Sn2Ge5Se3Te4 [Cm], +2% biaxial strain in the (100) plane; r2SCAN; total energy per atom referenced to zero strain 5.519 meV atom⁻¹; direction-averaged in-plane stress σip (positive for tension) 1.563 GPa
CdNbI₄ [C2/m, #12], sheared by +0.75% between the [001] and [010] axes; r2SCAN+D3(BJ); density of states N(E) averaged over approximately EF ± 0.2 eV 0.758 states/eV per atom; total energy per atom referenced to zero strain 0.117 meV atom⁻¹; shear stress σs 0.144 GPa